Computed values

We ran DFT-r2SCAN on MgMn2Se2Te [Imm2] (remark: not the ground state) and found that its V/N is 28.0 A^3/atom. We ran DFT-PBEsol on Pd2CuSn4 [R-3m] (-0.8% biaxial strain parallel to (10-10)) and found that its V/N is 20.3 A^3/atom. We ran DFT-PBEsol on Au2In2S3Se [C2] (remark: without LO-TO splitting) and found that its highest-frequency Γ mode without LO–TO splitting is 338 cm^-1. When Cd3Hg2Zn3S8 [P3m1] is calculated with DFT-r2SCAN, the V/N is 23.3 A^3/atom. We ran PET-OMat-S+D3(BJ) (machine-learned potential) on InGa7As8 [R3m] and found that its heat of formation is -0.26 eV atom⁻¹. When SNF [P-421c] (at 2 GPa) is calculated with r2SCAN+D3(BJ), the ΔV/V is -8.854 %. We ran r2SCAN+SOC on Ga2Al3P3N2 [R3m] (remark: doubtful: it includes the strain energy of another functional's geometry) and found that its heat of formation is -0.55 eV atom⁻¹. We ran DFT-HSE06 on Cs2PbF6 [P-3m1] (at 1.5 GPa) and found that its theoretical energy band gap is 5.92 eV. We ran DFT-r2SCAN on Al3GaC2O2 [Fmm2] (-0.8% uniaxial strain along [010]) and found that its lowest optical-branch frequency at the BZ center (negative for an imaginary mode) is 169.9 cm^-1, its ⟨ε∞⟩ is 5.197 and its n∞ (orientational average) is 2.280. We ran WC on Rb2InScS4 [P-3m1] and found that its hole effective mass (harmonic mean over directions) is 0.582 m0. We ran HISS+SOC on B5N3P2 [Cm] and found that its near-Fermi-level density of states (DOS, window half-width ≈ 0.4 eV) is 0.074 states/eV per atom. When Y3IrNi2Al3 [P-62m] is calculated with DFT (LDA), the near-Fermi-level density of states (DOS, window half-width ≈ 0.2 eV) is 0.763 states/eV per atom. When SrCu2O3 [Pmmn] (uniaxial strain ∥ [001]: -1.5%) is calculated with DFT-PBEsol, the longest Sr–neighbour distance in the first coordination sphere is 2.606 Å and the avg. transverse strain εT is 0.133 %. We ran SG4 on Ca2RhAuN [P4/mmm] and found that its V/N is 18.5 A^3/atom. When nickel monogermanide (NiGe) [P213] (keeping the NiSi lattice) is calculated with HSE12s, the near-Fermi-level density of states (DOS, window half-width ≈ 0.2 eV) is 0.209 states/eV per atom. We ran DFT-PBEsol on YSc3Al4Ge4 [Cm] and found that its V/N is 18.2 A^3/atom.